Calculated properties

Q: What does r²SCAN give for a Ga atom (bonded to 5 O; to 4 O without the defect; 2.49 Å from the defect) at interstitial H (charge -1; as a hydroxyl; nearest metals Ga at 2.5 Å, Zn at 2.6 Å, Ga at 2.7 Å, Zn at 2.7 Å and Zn at 2.9 Å) in a-GaZnO (Ga:Zn = 2:1) (remark: such values missed their lab check; a learned potential made the glass; metals trap two of the electrons; includes a lasting rearrangement of the glass)?
A: The ⁷¹Ga quadrupole coupling C_Q (eQV_zz/h) is -16.8 MHz and the η (EFG) is 0.49.

Task: estimate the r²SCAN result for a Ga atom (bonded to 5 O; 3.84 Å from the defect) at interstitial H (charge -1; as H on metal; nearest metals Ga at 1.6 Å, Ga at 1.9 Å, Ga at 2.6 Å, Ga at 2.9 Å and Ga at 3.0 Å) in a-InGaO (In:Ga = 1:5) (remark: such values missed their lab check; a learned potential made the glass; usually not the lowest form at this charge).
Answer: ⁷¹Ga quadrupole coupling C_Q (eQV_zz/h) 23.6 MHz and η (EFG) 0.70

Q: What does LAK on r²SCAN geometries give for a Ga atom (bonded to 4 O; 3.19 Å from the defect) at an O vacancy holding one H (charge -1; as H on metal; the missing O was bonded to 2 In, 1 Ga and 1 Zn; nearest metals Ga at 1.9 Å, Zn at 2.1 Å, In at 2.2 Å, In at 2.4 Å and In at 3.6 Å) in a-In–Ga–Zn–O with cation ratio In:Ga:Zn = 3:2:1 (remark: such values missed their lab check; a learned potential made the glass; it may ionize in a larger cell; metals trap two of the electrons, and in HSE06 such forms are almost never as stable as charge +1; the sign means little, as η is near 1)?
A: The ⁷¹Ga quadrupole coupling C_Q (eQV_zz/h) is 5.8 MHz.

Task: estimate the LAK on r²SCAN geometries result for a Ga atom (bonded to 5 O at 1.87 to 2.04 Å) in a-InGaO (In:Ga = 2:1) (non-defective cell, melt-quench realization 6) (remark: such values missed their lab check; a learned potential made the glass).
Answer: ⁷¹Ga quadrupole coupling C_Q (eQV_zz/h) 9.3 MHz

Task: estimate the r²SCAN result for a Ga atom (neighbours O at 1.82, 1.87, 1.88, 2.08 and 2.28 Å; nearest metal Zn at 2.90 Å; 2.42 Å from the defect) at interstitial H (charge +1; as a hydroxyl; nearest metals Zn at 2.4 Å, Ga at 2.4 Å, Zn at 2.4 Å, Ga at 2.6 Å and Zn at 3.0 Å) in a-GaZnO (Ga:Zn = 1:1) (remark: such values missed their lab check; a learned potential made the glass).
Answer: ⁷¹Ga quadrupole coupling C_Q (eQV_zz/h) 25.7 MHz and η (EFG) 0.29

Task: estimate the HSE06 on r²SCAN geometries result for a Ga atom (bonded to 4 O; 2.25 Å from the defect) at an O vacancy (charge +2; the missing O was bonded to 3 Ga; nearest metals Ga at 2.3 Å, Ga at 2.3 Å, Ga at 2.9 Å, Ga at 3.0 Å and Zn at 3.3 Å) in a-GaZnO (Ga:Zn = 5:1) (remark: such values missed their lab check; a learned potential made the glass; includes a lasting rearrangement of the glass).
Answer: ⁷¹Ga quadrupole coupling C_Q (eQV_zz/h) 36.6 MHz

Q: What does LAK on r²SCAN geometries give for a Ga atom (bonded to 5 O; 3.31 Å from the defect) at an O vacancy (charge +2; the missing O was bonded to 3 Ga; nearest metals Ga at 2.2 Å, Ga at 2.6 Å, Ga at 2.6 Å, Ga at 3.1 Å and Ga at 3.2 Å) in a-InGaO (In:Ga = 1:2) (remark: such values missed their lab check; a learned potential made the glass; includes a lasting rearrangement of the glass)?
A: The ⁷¹Ga quadrupole coupling C_Q (eQV_zz/h) is 13.8 MHz.

Task: estimate the HSE06 on r²SCAN geometries result for a Ga atom (bonded to 5 O; 3.99 Å from the defect) at an O vacancy holding one H (charge +1; as H on metal; the missing O was bonded to 1 In and 3 Zn; nearest metals Zn at 1.9 Å, Zn at 2.3 Å, Zn at 2.5 Å, In at 2.8 Å and Zn at 3.8 Å) in a-In–Ga–Zn–O with cation ratio In:Ga:Zn = 2:1:2 (remark: such values missed their lab check; a learned potential made the glass; the sign means little, as η is near 1).
Answer: ⁷¹Ga quadrupole coupling C_Q (eQV_zz/h) 16.6 MHz

Q: What does HSE06 on r²SCAN geometries give for a Ga atom (with a share of the trapped electrons; neighbours O at 1.86, 1.87 and 1.87 Å; nearest metal Zn at 2.61 Å; 1.63 Å from the defect) at an O vacancy (charge 0; the missing O was bonded to 1 Ga and 3 Zn; nearest metals Ga at 1.6 Å, Zn at 1.7 Å, Zn at 1.8 Å, Zn at 2.7 Å and Zn at 3.0 Å) in a-In–Ga–Zn–O with cation ratio In:Ga:Zn = 1:3:6 (remark: such values missed their lab check; a learned potential made the glass; the sign means little, as η is near 1)?
A: The ⁷¹Ga quadrupole coupling C_Q (eQV_zz/h) is -5.9 MHz and the η (EFG) is 0.98.

Q: What does LAK on r²SCAN geometries give for a Ga atom (bonded to 5 O at 1.83 to 2.28 Å) in a-GaZnO (Ga:Zn = 1:2) (non-defective cell, melt-quench realization 6) (remark: such values missed their lab check; a learned potential made the glass; the sign means little, as η is near 1)?
A: The ⁷¹Ga quadrupole coupling C_Q (eQV_zz/h) is 28.7 MHz.

Q: What does LAK on r²SCAN geometries give for a Ga atom (bonded to 4 O; 3.96 Å from the defect) at interstitial H (charge -1; as a hydroxyl; nearest metals Ga at 2.4 Å, Ga at 2.5 Å, In at 2.6 Å, Ga at 2.7 Å and In at 2.9 Å) in amorphous In-Ga-Zn oxide (In:Ga:Zn = 2:3:1) (remark: such values missed their lab check; a learned potential made the glass; it may ionize in a larger cell; metals trap two of the electrons, and in HSE06 such forms are almost never as stable as charge +1)?
A: The ⁷¹Ga quadrupole coupling C_Q (eQV_zz/h) is 13.9 MHz.

Task: estimate the LAK on r²SCAN geometries result for a Ga atom (bonded to 4 O; 2.99 Å from the defect) at interstitial H (charge -1; as a hydroxyl; nearest metals Zn at 2.6 Å, Zn at 2.7 Å, Ga at 2.7 Å, In at 2.8 Å and Ga at 2.9 Å) in a-In–Ga–Zn–O with cation ratio In:Ga:Zn = 1:3:2 (remark: such values missed their lab check; a learned potential made the glass; metals trap two of the electrons, and in HSE06 such forms are almost never as stable as charge +1).
Answer: ⁷¹Ga quadrupole coupling C_Q (eQV_zz/h) 13.8 MHz

Q: What does HSE06 on r²SCAN geometries give for a Ga atom (bonded to 5 O; 3.07 Å from the defect) at an O vacancy with one H 3.0 Å away (charge -1; as H on metal; the missing O was bonded to 3 Ga; the metals nearest to the vacant site are Ga at 1.0 Å, Ga at 1.8 Å, Ga at 2.5 Å, Ga at 3.0 Å and Ga at 3.2 Å) in glassy Ga$_2$O$_3$ (remark: such values missed their lab check; a learned potential made the glass; metals trap two of the electrons; includes a lasting rearrangement of the glass)?
A: The ⁷¹Ga quadrupole coupling C_Q (eQV_zz/h) is -12.3 MHz.

Q: What does LAK on r²SCAN geometries give for a Ga atom (bonded to 4 O; 3.92 Å from the defect) at an O vacancy with one H 2.8 Å away (charge -1; as H on metal; the missing O was bonded to 3 In; the metals nearest to the vacant site are In at 1.9 Å, In at 2.0 Å, In at 2.5 Å, In at 3.1 Å and In at 3.2 Å) in amorphous In-Ga-Zn oxide (In:Ga:Zn = 4:2:3) (remark: such values missed their lab check; a learned potential made the glass; metals trap two of the electrons, and in HSE06 such forms are almost never as stable as charge +1)?
A: The ⁷¹Ga quadrupole coupling C_Q (eQV_zz/h) is 17.4 MHz.

Task: estimate the r²SCAN result for a Ga atom (neighbours O at 1.84, 1.85 and 1.92 Å; H at 1.55 Å; nearest metal Ga at 2.99 Å; 1.55 Å from the defect) at an O vacancy holding one H (charge -1; as H on metal; the missing O was bonded to 1 In, 1 Ga and 1 Zn; nearest metals Ga at 1.7 Å, In at 2.2 Å, Zn at 2.4 Å, Zn at 3.1 Å and Zn at 3.2 Å) in a-In–Ga–Zn–O with cation ratio In:Ga:Zn = 1:1:2 (remark: such values missed their lab check; a learned potential made the glass; it may ionize in a larger cell; metals trap two of the electrons, and in HSE06 such forms are almost never as stable as charge +1; the sign means little, as η is near 1).
Answer: ⁷¹Ga quadrupole coupling C_Q (eQV_zz/h) -20.6 MHz and η (EFG) 0.92

Q: What does r²SCAN give for a Ga atom (neighbours O at 1.82, 1.85, 1.85 and 2.00 Å; nearest metal Zn at 2.83 Å; 1.77 Å from the defect) at an O vacancy (charge +2; the missing O was bonded to 1 In, 1 Ga and 1 Zn; nearest metals Ga at 1.8 Å, Zn at 2.1 Å, In at 2.4 Å, Zn at 3.3 Å and In at 3.4 Å) in a-In–Ga–Zn–O with cation ratio In:Ga:Zn = 5:1:3 (remark: such values missed their lab check; a learned potential made the glass)?
A: The ⁷¹Ga quadrupole coupling C_Q (eQV_zz/h) is 38.3 MHz and the η (EFG) is 0.28.